amorphous SiO2 with 4.1 OH per nm², bis(ethylcyclopentadienyl)ruthenium adsorbed on a full inhibitor layer of phenol (bound by phenol + OH* → C6H5O* + H2O; 4.1 per nm²), 1.45 nm² cell by rev-vdW-DF2//r²SCAN+rVV10 (remark: not checked against measurements; one patch of a glass that a learned potential made; the slab has a lower form) -> molecular ΔE<sub>ads</sub> (negative for binding) -0.80 eV
pristine TiN(100), Mo(CO)6 adsorbed on a full inhibitor layer of ethanol (bound by EtOH → C2H5O* + ½ H2; 6.7 per nm²), 1.78 nm² slab cell, gas phase at 10 Pa by transition-state theory on optB88-vdW//r²SCAN+rVV10 (remark: not checked against measurements; its electronic state is in doubt; with estimated vibrations) -> common logarithm of the fraction of sites occupied by the intact molecule at equilibrium at 250 °C, disregarding reactions -9.1
Ru(10-10) (clean surface), reaction HfCl4 → HfCl4* (between the inhibitors) at a full inhibitor layer of (dimethylamino)trimethylsilane (bound by SiMe3(NMe2) → SiC5H14N* + ½ H2; 2.2 per nm²), 0.92 nm² slab cell, gas phase at 10 Pa by transition-state theory on rev-vdW-DF2//r²SCAN+rVV10 (remark: not checked against measurements; from a constrained structure, not a true saddle; its electronic state is in doubt; r2SCAN+rVV10's magnetism here may be an artefact; the top may be a constrained point on the way into the layer; with estimated vibrations) -> log₁₀ of the net reaction rate per surface site (s⁻¹) at 150 °C, side reactions ignored 1.8, log₁₀ of the net reaction rate per surface site (s⁻¹) at 250 °C, side reactions ignored 1.3, log₁₀ of the net reaction rate per surface site (s⁻¹) at 350 °C, side reactions ignored 1.0
half-monolayer Cl adsorbed in the fourfold hollows of Cu(100) (c(2×2) overlayer), HfCl4 adsorbed, A = 1.01 nm² per cell by r²SCAN+rVV10 -> change in the cell's dipole moment on adsorption (positive if its positive end points outward) -0.08 e Å, work-function shift on adsorption 0.15 eV, ZPE correction to E<sub>ads</sub> 0.01 eV, harmonic adsorption entropy at 250 °C and 1 bar -157 J/(mol K)
amorphous HfO<sub>2</sub> surface bearing 6.7 OH groups per nm², reaction O-H* + HfCp(NMe2)3 → O-Hf(C5H5)(NMe2)2* + HNMe2 (HfCp(NMe2)3 = (cyclopentadienyl)tris(dimethylamido)hafnium) at a full inhibitor layer of octylphosphonic acid (bound by OctPO3H2 + OH* → PC8H17O3* + H* + H2O; 5.0 per nm²), less one molecule per cell,, 1.19 nm² slab cell, gas phase at 10 Pa by transition-state theory on ωB97M-V//r²SCAN+rVV10 (remark: not checked against measurements; from a constrained structure, not a true saddle; one patch of a glass that a learned potential made; the reference layer relaxed to a lower form; with estimated vibrations) -> log10 of the rate constant from the adsorbed state in s⁻¹ at 250 °C -62.1
disordered RuO<sub>2</sub>/Ru(0001) with 3.8 OH nm⁻², a stand-in for ruthenium's native oxide, reaction [C4H9S]* + Hf(NMe2)4 → NMe2* + [C4H9S]Hf(NMe2)3 (Hf(NMe2)4 = tetrakis(dimethylamido)hafnium) at a full inhibitor layer of butanethiol (bound by BuSH + OH* → C4H9S* + H2O; 3.8 per nm²), less one molecule per cell,, 1.57 nm² slab cell, gas phase at 10 Pa by transition-state theory on rev-vdW-DF2//r²SCAN+rVV10 (remark: not checked against measurements; from a constrained structure, not a true saddle; its electronic state is in doubt; one patch of a glass that a learned potential made; the reference layer relaxed to a lower form; the separated products may be too high; the true top may be higher; with estimated vibrations) -> log₁₀ of the net reaction rate per surface site (s⁻¹) at 150 °C, side reactions ignored -8.2, log₁₀ of the net reaction rate per surface site (s⁻¹) at 250 °C, side reactions ignored -6.0, log₁₀ of the net reaction rate per surface site (s⁻¹) at 350 °C, side reactions ignored -4.6
W(110) (clean surface), reaction [C6H6N]* + HfCpCl3 → Cl* + [C6H6N]Hf(C5H5)Cl2* (HfCpCl3 = trichloro(cyclopentadienyl)hafnium) at a full inhibitor layer of aniline (bound by aniline → C6H6N* + ½ H2; 2.7 per nm²), A = 1.48 nm² per cell by rev-vdW-DF2//r²SCAN+rVV10 (remark: not checked against measurements; an unconfirmed saddle) -> energy of the transition state with respect to the separated reactants -0.30 eV, energy barrier with respect to the adsorbed state 0.36 eV
a-MoO<sub>3</sub> surface (4.1 OH nm⁻²) representing the native oxide of molybdenum, reaction O-H* + MoO2Cl2 → O-MoO2Cl* + HCl at a full inhibitor layer of pyridine (bound by pyridine → C5H4N* + H*; 2.0 per nm²), A = 1.46 nm² per cell by optB88-vdW//r²SCAN+rVV10 (remark: not checked against measurements; from a constrained structure, not a true saddle; one patch of a glass that a learned potential made) -> energy of the transition state with respect to the separated reactants -1.06 eV, transition-state destabilization by the inhibitor (positive if raised), inhibited minus uninhibited surface at their respective best sites -1.06 eV
bare Co(0001), reaction CoCp2 → Co(C5H5)* + C5H5* (CoCp2 = bis(cyclopentadienyl)cobalt) at a full inhibitor layer of acetic acid (bound by AcOH → C2H3O2* + ½ H2; 6.8 per nm²), 1.47 nm² cell, gas at 10 Pa by transition-state theory on optB88-vdW//r²SCAN+rVV10 (remark: not checked against measurements; a structure isn't fully relaxed; a surface atom is drawn up, over an unknown barrier; from a constrained structure, not a true saddle; its electronic state is in doubt; with estimated vibrations) -> log10 of the rate constant from the adsorbed state in s⁻¹ at 250 °C -27.6
0.50 ML O/Mo(110) in the (2×1) phase (3-fold hollow sites), reaction Hf(NEtMe)4 → Hf(NEtMe)3* + NEtMe* (Hf(NEtMe)4 = tetrakis(ethylmethylamido)hafnium), A = 1.12 nm² per cell by optB88-vdW//r²SCAN+rVV10 (remark: not checked against measurements) -> ΔE<sub>r</sub> for forming the adsorbed products from the non-interacting reactants -2.59 eV